According to r2SCAN meta-GGA, FeMnTi2 (space group No. 225) has a site moments (Ti) of -0.98 μB, a site moments (Mn) of 2.65 μB and a site moments (Fe) of 2.18 μB.
At the r2SCAN meta-GGA level, PtHoSi (space group No. 62) shows a volume of 18.3 Å³/atom.
According to r2SCAN meta-GGA, Ir2RuFe (space group No. 123) has an absorption of a small sphere in water (400 to 700 nm) of 7.4 μm²/μm³ and an absorption of a small sphere in water (700 to 1350 nm) of 2.0 μm²/μm³.
According to r2SCAN meta-GGA, Ni3CaB2 (space group No. 181) has a mean Bader charge (Ca) of 1.30 e, a mean Bader charge (Ni) of -0.18 e and a mean Bader charge (B) of -0.38 e.
At the r2SCAN meta-GGA level, IrWTa14 (space group No. 65) shows a unscreened plasma energy of free electrons of 5.62 eV, a least unscreened plasma energy over polarisations of 4.39 eV, a lowest plasmon of 22.62 eV, a plasmonic quality −ε1/ε2 at 633 nm of 0.16, a sunlight absorbed by an opaque piece of 35 % and a daylight through a 10 nm film of 24 %.
According to r2SCAN meta-GGA, LaTaSi3 (space group P63/mmc) has a mean interband ε2 from 800 to 2500 nm of 20.
At the r2SCAN shifted to the HSE06 gap level, Ru2SrRb2O7 (space group No. 139) shows a calculated onset above band gap of 0.02 eV, an onset of direct absorption at 10 per μm of 2.67 eV, a direct absorption at 589 nm of 3.7 per μm and an efficiency of an ideal solar cell 0.5 μm thick by direct absorption of 22.9 %.
At the r2SCAN+rVV10 level, MoTa2S6 (space group No. 8) shows a plasma frequency of 1.72 eV, a rms Fermi velocity of 2.26 ×10⁵ m/s, a resistivity times mean free path of 39.8 ×10⁻¹⁶ Ω m², a lowest plasma frequency of 0.29 eV, a highest plasma frequency of 2.50 eV and a resistivity times mean free path along best axis of 18.8 ×10⁻¹⁶ Ω m².
At the r2SCAN meta-GGA level, Co4PtGa5 (space group P4/mmm) shows a states at the Fermi level of 0.33 per eV per atom.
According to HSE06 hybrid DFT, TiFeAsO6 (space group No. 163) has a sizes of the largest moments within atomic spheres (Fe) of 4.14 μB.
At the HSE06 hybrid DFT level, MnCaCs2Cl6 (space group No. 225) shows a calculated least direct gap of 5.75 eV.
At the r2SCAN+rVV10 level, C4H20B6N2O14 (space group P-1) shows a distance to the next valence band of 0.00 eV.